{"compound": "chalcopyrite ZnSiP2", "method": "the study of doping limits (r²SCAN, against HSE06's band edges)", "upper limit of the Fermi level under n-type doping, measured down from the CBM [eV]": -0.05, "p-type dopability limit above the valence band edge [eV]": -0.06}
{"compound": "orthorhombic Ba2SiO4", "space_group": "Pnma, No. 62", "method": "the study of doping limits (r²SCAN, against HSE06's band edges)", "upper limit of the Fermi level under n-type doping, measured down from the CBM [eV]": 0.96}
{"compound": "HgCd7Te8", "space_group": "F-43m, No. 216", "method": "the study of doping limits (r²SCAN+rVV10, against HSE06's band edges)", "upper limit of the Fermi level under n-type doping, measured down from the CBM [eV]": -0.106, "p-type dopability limit above the valence band edge [eV]": -0.08}
{"compound": "Ag2MgSiSe3S", "space_group": "Cm, No. 8", "method": "the study of doping limits (r²SCAN, against HSE06's band edges)", "upper limit of the Fermi level under n-type doping, measured down from the CBM [eV]": 0.879, "p-type dopability limit above the valence band edge [eV]": 0.13}
{"compound": "marcasite-type RuAs2", "method": "the study of doping limits (r²SCAN, against HSE06's band edges)", "upper limit of the Fermi level under n-type doping, measured down from the CBM [eV]": -1.03, "p-type dopability limit above the valence band edge [eV]": -0.41}
{"compound": "Cu2CdGeTe2S2", "space_group": "C2, No. 5", "method": "the study of doping limits (r²SCAN, against HSE06's band edges)", "upper limit of the Fermi level under n-type doping, measured down from the CBM [eV]": 0.41, "p-type dopability limit above the valence band edge [eV]": 0.01, "max(n-type doping limit below CBM, p-type doping limit above VBM) [eV]": 0.41}
{"compound": "Al4AsP3", "space_group": "Amm2, No. 38", "method": "the study of doping limits (r²SCAN+rVV10, against HSE06's band edges)", "upper limit of the Fermi level under n-type doping, measured down from the CBM [eV]": -0.99, "p-type dopability limit above the valence band edge [eV]": -0.16, "doping limit (lesser of n-type and p-type) [eV]": -0.99}
{"compound": "Ba2ZnS3", "space_group": "Pnma", "method": "the study of doping limits (r²SCAN+rVV10, against HSE06's band edges)", "upper limit of the Fermi level under n-type doping, measured down from the CBM [eV]": 0.16, "p-type dopability limit above the valence band edge [eV]": 0.14, "max(n-type doping limit below CBM, p-type doping limit above VBM) [eV]": 0.16}
{"compound": "Cu2Al2TeSe3", "space_group": "C2, No. 5", "method": "the study of doping limits (r²SCAN, against HSE06's band edges)", "upper limit of the Fermi level under n-type doping, measured down from the CBM [eV]": 1.046, "p-type dopability limit above the valence band edge [eV]": 0.02}
{"compound": "LiBS2", "space_group": "I-42d, No. 122", "method": "the study of doping limits (r²SCAN, against HSE06's band edges)", "upper limit of the Fermi level under n-type doping, measured down from the CBM [eV]": 1.27, "p-type dopability limit above the valence band edge [eV]": -0.11}
{"compound": "Ta2O3(TeO3)2", "space_group": "P21/c, No. 14", "method": "the study of doping limits (r²SCAN, against HSE06's band edges)", "upper limit of the Fermi level under n-type doping, measured down from the CBM [eV]": 1.01, "p-type dopability limit above the valence band edge [eV]": 1.78}
{"compound": "PrBi2O4Br", "space_group": "P4/mmm, No. 123", "method": "the study of doping limits (r²SCAN, against HSE06's band edges)", "upper limit of the Fermi level under n-type doping, measured down from the CBM [eV]": -0.34, "p-type dopability limit above the valence band edge [eV]": 0.86}
{"compound": "Mg3V2O8", "space_group": "Cmce, No. 64", "method": "the study of doping limits (r²SCAN, against HSE06's band edges)", "upper limit of the Fermi level under n-type doping, measured down from the CBM [eV]": 0.41}
{"compound": "Ag2WO4", "space_group": "P-1", "method": "the study of doping limits (r²SCAN, against HSE06's band edges)", "upper limit of the Fermi level under n-type doping, measured down from the CBM [eV]": 1.20, "p-type dopability limit above the valence band edge [eV]": 0.99, "doping limit (lesser of n-type and p-type) [eV]": 0.99}
{"compound": "α-Ga2O3", "space_group": "R-3c, No. 167", "method": "the study of doping limits (r²SCAN, against HSE06's band edges)", "upper limit of the Fermi level under n-type doping, measured down from the CBM [eV]": -0.34, "p-type dopability limit above the valence band edge [eV]": 1.11}
{"compound": "CdIn4As4Se", "space_group": "R3m, No. 160", "method": "the study of doping limits (r²SCAN+rVV10, against HSE06's band edges)", "upper limit of the Fermi level under n-type doping, measured down from the CBM [eV]": -0.60, "p-type dopability limit above the valence band edge [eV]": 0.16, "doping limit (lesser of n-type and p-type) [eV]": -0.60}